Simulation summary

GGA-PBEsol run on K2SrCd2O4 in C2/m, (010) face, 3.7 Å thick film finished: calculated E_gap = 1.63 eV
rVV10 run on HfZrSnS6 in R3, sheet, 2-layer-thick film finished: CBM depth below vacuum = 6.08 eV
LDA run on NiAg2Al5 in R3m, (11-20) face, 4.3 Å thick film finished: near-E_F spin polarization = -9.93 %, maximum site-projected spin moment = 0.274 Bohr magnetons
GGA-PBEsol run on Ti2WGe2 in P4/mbm finished: calculated E_gap = 0.00 eV